Simulation summary

InPd2Hf (P4/mmm), -0.75% uniaxial strain along [100] | PET-OMat-S (machine-learned potential) | energy relative to the unstrained cell 0.168 meV/atom | uniaxial stress, positive in tension -0.425 GPa
gamma AlTi | r2SCAN | density of states within about 0.2 eV of the Fermi level 0.790 states/eV per atom | mean Fermi velocity 4.109 10⁵ m/s | shear modulus (Hill average) 76.75 GPa | Young's modulus (Hill average) 190.1 GPa | elastic constant C11 211.8 GPa | elastic constant C12 64.52 GPa [observed: AlTi (L1_0 (gamma), P4/mmm): Young's modulus = 176.9 GPa (polycrystal, 298 K, single-phase, composition off-stoichiometric, as extruded, tensile test); AlTi (γ, P4/mmm): shear modulus = 75.7 GPa (298 K)]
SnHf2S4Se2 (P3m1) | OFR2 | hole mass (harmonic mean over directions) 0.332 m_e
NiCs2Br5 (P4/mmm) | HISS (remark: doubtful) | hole mass (harmonic mean over directions) 1.150 m_e
YGdP2 (R-3m) | r2SCAN | net magnetic moment 1.75 μB per atom
HgCd2Te3 (Imm2) | MN15 | calculated band gap 1.64 eV
Hf2La2O7 (C2/m) | r2SCAN | volume 17.9 Å³ per atom
BiZr (P213) | HSE12 (remark: without LO-TO splitting) | highest zone-center phonon frequency 190 cm⁻¹
CdPd7 (Fm-3m) | WC (remark: doubtful) | density of states within about 0.2 eV of the Fermi level 1.573 states/eV per atom
CdLi2SiTe4 (I-42m) | r2SCAN (remark: doubtful) | mean electron effective mass 0.26 electron masses
AuSi (P63/mmc) | r2SCAN | density of states within about 0.2 eV of the Fermi level 0.365 states/eV per atom | mean Fermi velocity 8.957 10⁵ m/s | shear modulus (Hill average) 20.25 GPa | Young's modulus (Hill average) 57.45 GPa | elastic constant C11 149.7 GPa | elastic constant C12 108.6 GPa
WNb (Amm2), +0.8% uniaxial strain along [001] | r2SCAN | volume 16.8 Å³ per atom
Ga3AlNa4O8 (P1), on the lattice of Cu4AlGa3O8 | HSE12 | calculated smallest direct gap 5.930 eV
SnMg3SeTe3 (R3m) | HISS | calculated smallest direct gap 1.769 eV
CdSn2PbTe4 (Pmm2) | PET-OMAD-S (machine-learned potential) | shear modulus (Hill average) 20.23 GPa | Young's modulus (Hill average) 52.59 GPa | Poisson's ratio (Hill average) 0.300 | longitudinal speed of sound in a polycrystal 3.126 km/s | transverse speed of sound in a polycrystal 1.671 km/s | elastic Debye temperature 177.7 K
Sn4CoLa (Cmcm) | SG4 | volume 22.7 Å³ per atom
Mn2Ge (P63/mmc), spins alternating (11-20) planes | PBEsol+SOC | density of states within about 0.4 eV of the Fermi level 0.980 states/eV per atom | largest spin moment on one atom 2.378 μB | largest orbital moment on one atom, in size 0.018 μB | energy relative to the ferromagnetic start 8.57 meV per Mn atom
MgHf2Ni4Al (P-3m1) | MACE-MPA-0 (machine-learned potential) | bulk modulus 146 GPa
Xe (P63/mmc), at 4 GPa | HSE06+D3 | calculated smallest direct gap 7.690 eV [observed: Xe (solid, Fm-3m) at ambient pressure: band gap = 9.33 eV]
B4SbAsP2 (Pm) | AM05 (remark: doubtful: the gap is so narrow that the bands may be inverted) | hole mass (harmonic mean over directions) 0.341 m_e
In5Cu (P4/mmm) | PBEsol | volume 22.7 Å³ per atom
Ni3Ag6In2 (C2/m) | LDA | density of states within about 0.4 eV of the Fermi level 0.555 states/eV per atom
Be2Pb3S5 (I4/mmm) | HISS+SOC | calculated smallest direct gap 0.731 eV
CH4N2S (P21212) | r²SCAN+D3(BJ) | volume 10.4 Å³ per atom